HSE gives a missing O atom in monoclinic HZO (HfZrO4) (Pc, no. 7) (polar orthorhombic phase, Hf and Zr in alternate (001) planes, charge -1, spin 1/2, on the O site with 2 Hf and 2 Zr at a mean 2.19 Å, about C1 symmetry, nucleus: Zr with 6 O at 2.10 to 2.42 Å, with the most spin) (remark: hardly checked against measurements for such a metal; much of the isotropic part may be the PAW potential's error; the isotropic part is numerically unsure by about 3 MHz; the orbital term is left out, and may be large; the isotropic part lacks core polarization) an isotropic ⁹¹Zr hyperfine coupling a of 36.4 MHz.
DD-PBE0 on HSE06 geometries predicts that a missing O atom neighboring C substituting for O in baddeleyite (zirconium dioxide) (charge -1, spin 1/2, on the O site with 4 Zr at a mean 2.21 Å and the O site with 3 Zr at a mean 2.09 Å, about C1 symmetry, nucleus: Zr with 6 O at 2.04 to 2.28 Å, with the most spin) (remark: hardly checked against measurements for such a metal; much of the isotropic part may be the PAW potential's error; the isotropic part is numerically unsure by about 3 MHz; the orbital term is left out, and may be large; the isotropic part lacks core polarization) has an isotropic ⁹¹Zr hyperfine coupling a of -93.1 MHz.
r2SCAN on HSE06 geometries gives a missing O atom neighboring Zr substituting for Si in alpha-quartz silica (charge -1, spin 1/2, about C1 symmetry, nucleus: Zr with 3 O at 1.98 to 2.01 Å, part of the defect and with the most spin) (remark: hardly checked against measurements for such a metal; much of the isotropic part may be the PAW potential's error; the isotropic part is numerically unsure by about 3 MHz; the orbital term is left out, and may be large; the isotropic part lacks core polarization; in a test radical the isotropic part was over 25% off the all-electron value) an isotropic ⁹¹Zr hyperfine coupling a of 4.05 MHz.
DD-PBE0 on HSE06 geometries gives a missing Zr atom in zircon-type ZrSiO4 (charge +1, spin 1/2, about C1 symmetry, nucleus: Zr with 8 O at 2.09 to 2.30 Å, 4.21 Å from the atom with the most spin) (remark: the state is in doubt; the isotropic part is numerically unsure by about 3 MHz; the isotropic part lacks core polarization) an isotropic ⁹¹Zr hyperfine coupling a of 0.83 MHz.